Simulation summary

ordered Sn0.5Ge0.5Te (Cm) was studied in optB86b-vdW, where its computed band gap equals 0.3 eV. hcp zirconium was studied in DFT (PBEsol), where its average DOS within approximately ±0.2 eV of the Fermi level equals 1.020 states/eV per atom and its mean magnitude of the group velocity on the Fermi surface equals 3.344 10⁵ m/s.